| Crystal | Symmetry | System | Functional | Remark | Result |
|---|---|---|---|---|---|
| 3R-NbS2 | R3m | - | r2SCAN+D3(BJ) | - | electronic DOS in a window of about ±0.2 eV centered on the Fermi energy 0.924 states/eV per atom; average vF 2.180 10⁵ m/s |
| orthorhombic Ag2CuAl2 | Immm | (001) facet, 6.8 Å thick film | DFT-PBE | doubtful | electronic DOS in a window of about ±0.2 eV centered on the Fermi energy 0.558 states/eV per atom |
| Nb | Im-3m | (110) surface, 4.7 Å film | DFT-r2SCAN | - | electronic DOS in a window of about ±0.2 eV centered on the Fermi energy 1.282 states/eV per atom |
| TiSe | - | thin film exposing the (100) face, roughly 10 angstroms thick | MS2 | - | electronic DOS in a window of about ±0.2 eV centered on the Fermi energy 0.762 states/eV per atom |
| orthorhombic Ti3MoN2 | Imm2 | (100) facet, 4.1 Å thick film | DFT (LDA) | - | electronic DOS in a window of about ±0.2 eV centered on the Fermi energy 0.817 states/eV per atom |
| hexagonal WN | P-6m2 | (11-20) facet, 8.5 Å thick film | DFT-PBEsol | - | electronic DOS in a window of about ±0.2 eV centered on the Fermi energy 0.509 states/eV per atom |
| IrNiGe2 | Pmn21 | (100) surface, 5.4 Å film | DFT-r2SCAN | - | electronic DOS in a window of about ±0.2 eV centered on the Fermi energy 0.471 states/eV per atom |
| hcp Tc | - | (10-10) facet, 7.1 Å thick film | vdW-DF | - | electronic DOS in a window of about ±0.2 eV centered on the Fermi energy 1.206 states/eV per atom |
| monoclinic WMoSi4 | C2/m | (100) facet, 11.7 Å thick film | revPBE | - | electronic DOS in a window of about ±0.2 eV centered on the Fermi energy 0.378 states/eV per atom |
| trigonal AgInSn | P3m1 | (11-20) facet, 5.2 Å thick film | DFT-r2SCAN | doubtful | electronic DOS in a window of about ±0.2 eV centered on the Fermi energy 0.359 states/eV per atom |
| η-AuSn4 | Ccce | (110) facet, 8.5 Å thick film | DFT-r2SCAN | doubtful | electronic DOS in a window of about ±0.2 eV centered on the Fermi energy 0.400 states/eV per atom |
| orthorhombic CoCu3 | Pmmm | (110) facet, 4.1 Å thick film | DFT-PBEsol | - | electronic DOS in a window of about ±0.2 eV centered on the Fermi energy 0.987 states/eV per atom; spin polarisation near the Fermi level -66.49 %; highest spin magnetic moment among all atomic sites 1.674 Bohr magnetons |